DFT results

r²SCAN+rVV10 predicts that P21/c-phase ZrO2 with 6.25% of cation sites Al, 6.25% of cation sites Sc and 3.12% of O sites vacant to compensate charge (stress-free, Zr28Al2Sc2O62 SQS supercell, one configuration) (remark: not checked against measurements) has an orientationally averaged ε∞ of 4.72.

LDA predicts that tetragonal (P42/nmc) Hf0.5Zr0.5O2 with Y on 3.12% of the cation sites, Ga on 3.12% of the cation sites and compensating vacancies on 1.56% of the O sites (stress-free, one quasi-random Hf15Zr15YGaO63 cell) (remark: not checked against measurements) has an orientationally averaged ε∞ of 5.32.

LDA gives Pca2₁ ZrO2 with 3.12% C on the cation sites (stress-free, Zr31CO64 SQS supercell, one configuration) (remark: not checked against measurements) an orientationally averaged ε∞ of 5.41.

r²SCAN+rVV10 predicts that yttrium and tantalum co-doped tetragonal-phase ZrO2 (P42/nmc), at 3.12% and 3.12% of cation sites, respectively (stress-free, Zr30YTaO64 SQS supercell, one configuration) (remark: not checked against measurements) has an orientationally averaged ε∞ of 5.09.

HSE06 predicts that polar o-ZrO2 co-doped on the cation sublattice with Ga (3.12%) and Ta (3.12%) (stress-free, Zr30GaTaO64 SQS supercell, one configuration) (remark: not checked against measurements) has an orientationally averaged ε∞ of 4.68.

r²SCAN+rVV10 predicts that cadmium-doped tetragonal Hf0.5Zr0.5O2 (space group P42/nmc) with Cd on 9.38% of its cation sites and compensating vacancies on 4.69% of its O sites (stress-free, Zr15Hf14Cd3O61 SQS supercell, one configuration) (remark: not checked against measurements; the tetragonal cell is distorted, and is tetragonal only on average; the cell is held, and may deform if free) has an orientationally averaged ε∞ of 4.84.

PBEsol gives Pca2₁ ZrO2 with 25% Sn on the cation sites (stress-free, Zr24Sn8O64 SQS supercell, one configuration) (remark: not checked against measurements) an orientationally averaged ε∞ of 5.39.

PBEsol gives monoclinic (P21/c) Hf0.5Zr0.5O2 with La on 6.25% of the cation sites and compensating vacancies on 1.56% of the O sites (stress-free, one quasi-random Hf15Zr15La2O63 cell) (remark: not checked against measurements) an orientationally averaged ε∞ of 5.11.

PBEsol gives aluminum and tantalum co-doped tetragonal-phase ZrO2 (P42/nmc), at 6.25% and 6.25% of cation sites, respectively (epitaxially strained to the (001) plane of the polar phase at 0% biaxial strain, in its own lowest-energy orientation, single Zr28Al2Ta2O64 SQS) (remark: not checked against measurements; the tetragonal cell is distorted, and is tetragonal only on average) an orientationally averaged ε∞ of 5.43.

LDA gives polar orthorhombic (Pca21) Hf0.25Zr0.75O2 with Ca on 3.12% of the cation sites and compensating vacancies on 1.56% of the O sites (stress-free, Zr24Hf7CaO63 SQS supercell, one configuration) (remark: not checked against measurements) an orientationally averaged ε∞ of 5.35.

HSE06 predicts that monoclinic (P21/c) ZrO2 with Ba on 3.12% of the cation sites and Nb on 6.25% of the cation sites (stress-free, one quasi-random Zr29Nb2BaO64 cell) (remark: not checked against measurements) has an orientationally averaged ε∞ of 4.59.

r²SCAN+rVV10 gives tetragonal (P42/nmc) HfO2 with uncompensated vacancies on 3.12% of the O sites (clamped to the polar phase's (001) plane at -2% biaxial strain, in its own lowest orientation, Hf32O62 cell) (remark: not checked against measurements) an orientationally averaged ε∞ of 5.11.